* benzaldehyde adsorbed on α-cristobalite SiO2(101) with 4.9 single silanols per nm², coverage 0.61 per nm², intact: HSE06-D3//r²SCAN+rVV10 (remark: the same calculation in r2SCAN+rVV10 missed its lab check) adsorption energy (negative if bound) -0.92 eV
* diamond cubic silicon, interstitial C next to a substitutional Ga atom (C(i)–Ga(Si)), charge -1, atom: Ga with 4 Si at 2.40 to 2.60 Å, part of the defect: r²SCAN ΔSCF (remark: such values missed their lab check, which had only other elements; one k-point can split like atoms by about 0.3 eV) core-level Ga 2p binding-energy shift (relative to Ga on Si's site at charge -1) 0.46 eV, initial-state part of the Ga 2p shift (relative to Ga on Si's site at charge -1) 0.41 eV, final-state (screening) part of the Ga 2p shift (relative to Ga on Si's site at charge -1) 0.05 eV
* Ru(0001)-(2×2) with 0.25 ML of O in hcp sites, surface Ru atom (bonded to 9 Ru, and to O and C of the adsorbate; 1.2 Å below the adsorbate-free surface's top heavy atom; one of 2 alike) beside intact adsorbed CoCp(CO)2, coverage 0.99 per nm²: r²SCAN on r²SCAN+rVV10 geometries Bader charge of Ru (ground state) 0.19 e, Bader charge of Ru (with the core hole, counting its charge) -0.12 e
* amorphous indium gallium oxide with an atomic In:Ga ratio of 1:5, O atom (bonded to 1 In and 2 Ga; 3.15 Å from the defect) at interstitial H (charge +1; as a hydroxyl; nearest metals In at 2.4 Å, Ga at 2.5 Å, In at 2.6 Å, Ga at 3.0 Å and Ga at 3.4 Å): r2SCAN (remark: such values missed their lab check; a learned potential made the glass) quadrupole coupling C_Q of ¹⁷O -3.97 MHz, field-gradient asymmetry η 0.74
* an α-In2Se3-type monolayer of In2S3, at -4% biaxial strain, relaxed from a polar start, fourfold metal below and sixfold above: HSE06 on r²SCAN+rVV10 geometries (remark: not checked against measurements; another form is lower than the polar one) valence band maximum relative to the vacuum above (at Γ) -7.464 eV, conduction band minimum relative to the vacuum above (at Γ) -5.387 eV
* α-aluminum oxide, interstitial F (F(i)), with the pure elements as reservoirs: rev-vdW-DF2 with HSE06 band edges (remark: a lower state may be missing; not checked against measurements) formation energy with Fermi level in mid gap 1.31 eV, most stable charge with Fermi level in mid gap -1 e
* BHOC(CH3)(CHC(CH3)(O)) adsorbed on the Mo(111) surface: rev-vdW-DF2 shortest bond from adsorbate B to surface Mo 2.29 Å, shortest bond from adsorbate H to surface Mo 1.86 Å, shortest bond from adsorbate O to surface Mo 2.03 Å, shortest bond from adsorbate C to surface Mo 2.24 Å, B-H bond length within the adsorbate 1.32 Å, B-O bond length within the adsorbate 1.46 Å
* gas-phase dissociative ionization e⁻ + ZrCl4(thf) → ZrCl3(thf)⁺ + Cl + 2 e⁻, thf: tetrahydrofuran: PBE0-D3(BJ)//ωB97X-D3(BJ) (remark: not checked against measurements) thermochemical threshold energy at 0 K 10.42 eV
* Rh_2 on W(110)-(2×1)-O (0.5 ML, threefold hollow sites), lowest form found, including any reaction with the surface: PBEsol (remark: the same calculation in r2SCAN+rVV10 missed its lab check; it reacts with the surface, and a lower structure may well be missing) binding energy per atom against isolated adatoms (positive if bound) 0.01 eV, energy per atom relative to the bulk metal 0.75 eV, binding energy per atom against free atoms (positive if bound) 5.93 eV
* interstitial O near the interface of HfO2/SiO2 on Si(001), 3.5 Å into the Si from interface 1, the upper (001) face of Si against SiO2, bonded to 2 Si at charge 0: r2SCAN (remark: one site in one model; shallow levels aren't counted) stable charge across the gap of Si 0.00 e
* pre-reaction adduct of MoOF4 with the NHSiH2NHSiH2 ring en route to MoO(NHSiH2NHSiH2F)F3 in the gas phase, singlet; second reactant: a molecular model of a silazane ring of two Si; surface modeled: silicon nitride: r²SCAN-D4//ωB97X-D3(BJ) (remark: not checked against measurements; a structure keeps a stray imaginary mode) enthalpy at 298 K relative to the separated reactants -75.3 kJ/mol
* silicon dangling bond back-bonded to three nitrogen atoms near the interface of Si3N4 on polar GaN faces, 1.0 Å into the amorphous Si3N4 from interface 2, the N face, (000-1), of GaN against Si3N4: HISS (remark: one site in one model; the same calculation in HSE06 missed its lab check) effective correlation energy U (charge 0) 0.42 eV
* fluorite-type CoSi2 (Fm-3m), Ag migration by the vacancy mechanism, path: the lowest for long-range travel, on Co's site, paired with a vacancy of Co: PBEsol (remark: not checked against measurements) lowest principal value of the saddle's elastic dipole less the ground state's orientation average (positive if it expands the crystal) 2.3 eV, middle principal value of the saddle's elastic dipole less the ground state's orientation average (positive if it expands the crystal) 4.8 eV, highest principal value of the saddle's elastic dipole less the ground state's orientation average (positive if it expands the crystal) 9.0 eV
* reaction IrF* → Ir* + F* on Ir(211) precovered with 7.3 CO per nm², 1.09 nm² cell: harmonic transition-state theory on r²SCAN+rVV10//rev-vdW-DF2 (remark: the same calculation in rev-vdW-DF2 missed its lab check on clean surfaces' barriers; the layer rearranges into a lower form than its reference; the layer has a lower arrangement that the search missed) log10 of the backward rate constant in s⁻¹ (300 °C, per site at unit coverages) 10.9
* m-hafnia, interstitial N next to interstitial H (N(i)–H(i)), charge +2, atom: N with 1 H at 1.03 Å, 2 O at 1.44 to 1.45 Å and 3 Hf at 2.45 to 2.93 Å, part of the defect: PBEsol ΔSCF on r²SCAN geometries (remark: such values missed their lab check) core-level N 1s binding-energy shift (relative to N on O's site at charge -1) 7.42 eV
* wurtzite-structure AlN containing 2.08 at.% lithium and 4.17 at.% silicon relative to total cations, stress-free, one quasi-random Al45Si2LiN48 cell, single domain: r2SCAN (remark: the same calculation in r2SCAN+rVV10 missed its lab check) piezoelectric constant d33 5.1 pm/V, piezoelectric constant d31 -2.1 pm/V, piezoelectric constant d15 -2.5 pm/V, piezoelectric constant d33,f of a clamped film (along c) 3.93 pm/V
* ring-opening step cyclo[C(O)CCCHCHCHCHCH]* -> CCCHCHCHCHCHCO* on the Cu(111) surface: optB88-vdW//rev-vdW-DF2 (remark: the same calculation in rev-vdW-DF2 missed its lab check; a lower path, on which other bonds change too, may exist) activation barrier from the adsorbed reactant 1.54 eV
* amorphous indium zinc oxide with an atomic In:Zn ratio of 1:1, O atom (bonded to 1 In and 2 Zn; 3.92 Å from the defect) at interstitial H (charge +1; as a hydroxyl; nearest metals In at 2.5 Å, In at 2.7 Å, In at 2.7 Å, Zn at 2.8 Å and Zn at 2.9 Å): LAK on r²SCAN geometries (remark: such values missed their lab check; a learned potential made the glass; includes a lasting rearrangement of the glass) quadrupole coupling C_Q of ¹⁷O 3.82 MHz
* an O dangling bond (backed by two Hf) near the interface of amorphous HfO2 on monolayer WSe2, 1.6 Å into the amorphous HfO2 from interface 1: HSE06+D3(BJ) (remark: one site in one model; one charge is only metastable; this method missed its lab check; includes rebonding) vertical level above valence band of monolayer WSe2 (charge 0 to -1) 0.81 eV, relaxation energy after the vertical transition (charge 0 to -1) 1.69 eV, mass-weighted displacement ΔQ between the charge states (0/-1) 8.9 amu^½ Å
* third TS in the Sn-O bond-breaking reaction between HF2⁻(aq) and the SnO2 model cluster Sn(OH)3-OSn(OH)3, 1 further explicit water, etchant at 1 mol/L, a path on which the metal first binds the new group; at this point: Sn-F forms and H transfer: B3LYP-D4/C-PCM Sn-O distance (bond to the leaving group) 2.159 Å, magnitude of the imaginary frequency 53 cm-1, Sn-F distance (forming bond) 2.931 Å, angle between the forming bond and the bond to the leaving group 80 degrees
* In at the coincidence interface of Cu(111) with N-terminated TiN(111), substituting on the most compressed Cu site, one solute atom per 0.66 nm², matched at 4:3 surface cells, rotated by 30°, TiN strained by -2.4% and -2.4%: r2SCAN (remark: not checked against measurements; an idealized interface, with no sites tried inside the TiN) segregation energy from a substitutional site in bulk Cu (negative if bound) 0.51 eV
* amorphous phase of Ta2O5, reaction Ta-O + H2O → Ta-OH + H-O of one molecule with one Ta-O bond, mean over 3 typical bonds: rev-vdW-DF2 on r²SCAN+rVV10 geometries (remark: the same calculation in r2SCAN+rVV10 missed its lab check on reaction energies; a learned potential made the glass; the search is unsure in glasses with a metal; at some sites the attacked bond doesn't fully break) reaction energy (from the free gas and the empty glass, negative if favourable) 0.27 eV
* first transition state in the aqueous cleavage of the Si-N bond of Si(NH2)3-N(SiH3)2 (a cluster model of silicon nitride) by HF with acetic acid, 3 further explicit waters, etchant at 1 mol/L, its parts already together, associative path; at this point: Si-F forms: B3LYP-D4/C-PCM Si-N distance (bond to the leaving group) 1.772 Å, magnitude of the imaginary frequency 117 cm-1, Si-F distance (forming bond) 2.246 Å, angle between the forming bond and the bond to the leaving group 174 degrees
* Hf6NiSb2 (P-62m), r2SCAN structure: LAK ballistic conductance per area (across the (0001) plane) 0.761 ×10¹⁵ S/m², ballistic conductance per area (across the (10-10) plane) 0.129 ×10¹⁵ S/m², ballistic conductance per area (across the (11-20) plane) 0.127 ×10¹⁵ S/m², ballistic conductance per area (across the (10-11) plane) 0.669 ×10¹⁵ S/m²
* β-Ga2O3 (C2/m), F on O's site next to a vacancy of Ga, charge +1, spin 3/2, on the Ga site with 4 O at a mean 1.84 Å and the O site with 3 Ga at a mean 1.91 Å, about Cs symmetry, nucleus: Ga with 4 O at 1.82 to 1.87 Å, 1.87 Å from the atom with the most spin, mean of 2 alike: DD-PBE0 on HSE06 geometries (remark: the ground state is unsure) quadrupole coupling eQVzz/h of ⁶⁹Ga -20.3 MHz, net spin on the atom (in its Voronoi cell) -0.006 electrons
* gas-phase reaction Al(hfac)Cl2 → Al(CF3C(O)CHCO)Cl2 + CF3, hfac: hexafluoroacetylacetonate: PBE0-D3(BJ) (remark: not checked against measurements) reaction enthalpy at 298 K 377.8 kJ/mol, reaction entropy at 298 K and 1 bar 201 J/(mol K)
* 3C-silicon carbide (F-43m, cubic), substitutional Ta on the C site (TaC), in the growth that favours it most, with chemical potentials relative to the elements of -0.98 eV for Ta and -0.39 eV for C: r²SCAN with HSE06 band edges + a hydrogenic model with r²SCAN's band mass (remark: not converged with the cell's size; not checked against measurements) formation energy with Fermi level at valence band top (charge 0) 9.76 eV
* non-polar orthorhombic (Pbcn) HfO2 with Y on 6.25% of the cation sites, compensating vacancies on 1.56% of the O sites and uncompensated vacancies on 3.12% of the O sites, stress-free, one quasi-random Hf30Y2O61 cell: r2SCAN (remark: not checked against measurements; an electronic state is unsure) shortest edge of the pseudocubic cell 4.938 Å, middle edge of the pseudocubic cell 5.225 Å, longest edge of the pseudocubic cell 5.711 Å
* O vacancy decorated with 2 H atoms near the amorphous Al2O3/amorphous InGa3Zn2O8 interface, 0.7 Å into the amorphous Al2O3 from interface 1: HISS (remark: one site in one model; one charge is only metastable; includes a wider rearrangement of the stack; the same calculation in HSE06 missed its lab check) transition level above valence band of amorphous InGa3Zn2O8 (+2/+1) 5.56 eV
* amorphous InGaZnO4 with a low mass density of 4.75 g cm⁻³, O atom (bonded to 2 In and 2 Zn; 2.53 Å from the defect) at an O vacancy holding two H (charge +2; as one H on metal and a hydroxyl; the missing O was bonded to 2 In and 1 Ga; nearest metals Ga at 1.7 Å, In at 2.0 Å, In at 2.4 Å, Ga at 3.3 Å and Zn at 3.8 Å): HSE06 on r²SCAN geometries (remark: such values missed their lab check; a learned potential made the glass) quadrupole coupling C_Q of ¹⁷O 3.97 MHz
* rock-salt AlN co-doped with 25 at.% Zn and 12.5 at.% Ta (cation basis), stress-free, one quasi-random Al30Zn12Ta6N48 cell: r²SCAN+rVV10 (remark: this method missed its lab check) energy relative to the wurtzite phase 305.1 meV per formula unit
* clean NiAl(110) surface, surface Ni atom (bonded to 6 Al and 4 Ni, and to Ti of the adsorbate; 0.1 Å below the adsorbate-free surface's top heavy atom) beside intact adsorbed TiBr4, coverage 1.08 per nm²: r²SCAN ΔSCF on r²SCAN+rVV10 geometries (remark: its lab check passed, but had no case like this) core-level Ni 2p3/2 binding energy (from the Fermi level, calibrated to one measured line) 853.46 eV, core-level Ni 2p3/2 binding-energy shift (relative to the substrate's own line) 0.59 eV, initial-state part of the Ni 2p3/2 shift (relative to the substrate's own line) 0.68 eV, final-state (screening) part of the Ni 2p3/2 shift (relative to the substrate's own line) -0.09 eV